Simulation summary

ThGe2 [Cmcm]; DFT-r2SCAN; interband ε2 (0.5 eV): 65; interband ε2 (0.75 eV): 57; interband ε2 (1 eV): 35; interband ε2 (1.25 eV): 30; interband ε2 (1.5 eV): 22; interband ε2 (2 eV): 19
Zr2AgAl3 [R-3m]; DFT-r2SCAN; interband ε2 (3 eV): 15; interband ε2 (5 eV): 11
YScPdCu [Amm2]; DFT-r2SCAN; interband ε2 (0.5 eV): 72; interband ε2 (0.75 eV): 63; interband ε2 (1 eV): 35; interband ε2 (1.25 eV): 29; interband ε2 (1.5 eV): 18; interband ε2 (2 eV): 13
Ba2Mg6Zn [C2/m]; DFT-r2SCAN; interband ε2 (3 eV): 6.8; interband ε2 (5 eV): 1.7
YMgCu2 [Fm-3m]; DFT-r2SCAN; interband ε2 (0.5 eV): 66; interband ε2 (0.75 eV): 37; interband ε2 (1 eV): 18; interband ε2 (1.25 eV): 11; interband ε2 (1.5 eV): 10; interband ε2 (2 eV): 5.4
Ti2SbP [R3m]; DFT-r2SCAN; interband ε2 (0.5 eV): 72; interband ε2 (0.75 eV): 45; interband ε2 (1 eV): 34; interband ε2 (1.25 eV): 29; interband ε2 (1.5 eV): 25; interband ε2 (2 eV): 18
Ti3Mo [Fm-3m]; DFT-r2SCAN; interband ε2 (3 eV): 16; interband ε2 (5 eV): 9.3
Nb4InC2O [P-6m2]; DFT-r2SCAN; interband ε2 (0.5 eV): 80; interband ε2 (0.75 eV): 48; interband ε2 (1 eV): 35; interband ε2 (1.25 eV): 24; interband ε2 (1.5 eV): 20; interband ε2 (2 eV): 17
Mg5PdAu6 [Immm]; DFT-r2SCAN; interband ε2 (0.5 eV): 98; interband ε2 (0.75 eV): 54; interband ε2 (1 eV): 32; interband ε2 (1.25 eV): 23; interband ε2 (1.5 eV): 17; interband ε2 (2 eV): 14
Sc3Ni2CuZn3 [P-62m]; DFT-r2SCAN; interband ε2 (0.5 eV): 79; interband ε2 (0.75 eV): 57; interband ε2 (1 eV): 33; interband ε2 (1.25 eV): 25; interband ε2 (1.5 eV): 16; interband ε2 (2 eV): 19
MgAu12In3 [P4/mmm]; DFT-r2SCAN; interband ε2 (3 eV): 7.2; interband ε2 (5 eV): 4.7
Ba2Cu3ZnGe4 [P-4m2]; DFT-r2SCAN; interband ε2 (3 eV): 12; interband ε2 (5 eV): 7.3
RhCu7 [Fm-3m]; DFT-r2SCAN; interband ε2 (0.5 eV): 55; interband ε2 (0.75 eV): 41; interband ε2 (1 eV): 50; interband ε2 (1.25 eV): 43; interband ε2 (1.5 eV): 35; interband ε2 (2 eV): 22
WRh2Cu [Pmmn]; DFT-r2SCAN; interband ε2 (0.5 eV): 64; interband ε2 (0.75 eV): 63; interband ε2 (1 eV): 37; interband ε2 (1.25 eV): 37; interband ε2 (1.5 eV): 31; interband ε2 (2 eV): 35
Nb2PdSe4S2 [C2/m]; r2SCAN+rVV10; interband ε2 (0.5 eV): 13; interband ε2 (0.75 eV): 11; interband ε2 (1 eV): 6.6; interband ε2 (1.25 eV): 7.5; interband ε2 (1.5 eV): 5.9; interband ε2 (2 eV): 8.8
Y3HfRu4 [P4/mmm]; DFT-r2SCAN; interband ε2 (0.5 eV): 43; interband ε2 (0.75 eV): 16; interband ε2 (1 eV): 7.3; interband ε2 (1.25 eV): 9.7; interband ε2 (1.5 eV): 15; interband ε2 (2 eV): 14